DFT results

We ran r2SCAN on AgInGa2 [C2/m] and found that its field gradient Vzz (Ga) is -5.97 ×10²¹ V/m², its field gradient's asymmetry (Ga) is 0.03, its quadrupole coupling size (Ga) is 24.7 MHz and its highest NQR line (Ga) is 12.3 MHz.
We ran r2SCAN+rVV10 on the 121Sb Mössbauer parameters of trigonal SbTeCl [P3m1] and found that its isomer shift against InSb (Sb) is -7.62 mm/s, its quadrupole coupling (Sb) is 0.93 mm/s, its field gradient Vzz (Sb) is -2.13 ×10²¹ V/m² and its field gradient's asymmetry (Sb) is 0.00.
When YScPt2 [P4/mmm] is calculated with r2SCAN, the permittivity at 633 nm (ε1) is -6.0 and the permittivity at 633 nm (ε2) is 8.9.
When Ta3VRu2 [Cmmm] is calculated with r2SCAN, the volume is 15.6 Å³/atom.
We ran r2SCAN+rVV10 on Cs6Br2Cl3F [C2/m] and found that its electron effective mass is 0.42 m_e.
When orthorhombic MgNiMoO(PO4)2 [Pnma] is calculated with r2SCAN+U, the hole mass (along b) is 1.2 m_e and the hole mass (along c) is 4.6 m_e.
When tetragonal YMg2Al5 [I4/mmm] is calculated with r2SCAN, the bulk modulus is 69 GPa.
When monoclinic Ag3IO6 [C2/m] is calculated with r2SCAN shifted to the HSE06 gap, the computed onset above band gap is 0.06 eV, the onset of direct absorption at 10 per μm is 0.97 eV, the direct absorption at 589 nm is 44 per μm and the efficiency of an ideal solar cell 0.5 μm thick by direct absorption is 28.4 %.
When orthorhombic SrAu4Ga [Cmcm] is calculated with r2SCAN, the states at the Fermi level is 0.31 per eV per atom.
When monoclinic Ba3Sn2Sb4 [C2/m] is calculated with r2SCAN+rVV10, the permittivity at 633 nm (ε1) is 13 and the permittivity at 633 nm (ε2) is 14.
We ran r2SCAN on orthorhombic La4CO3 [Cmmm] and found that its resistivity times mean free path along worst axis is 17.1 ×10⁻¹⁶ Ω m².
When triclinic La4FeGa3O12 [P-1] is calculated with r2SCAN+U, the gap slope with pressure is -3.0 meV/GPa, the computed gap slope with log volume is 0.53 eV, the log moment slope with log volume is 0.03 and the hydrostatic bulk modulus is 177 GPa.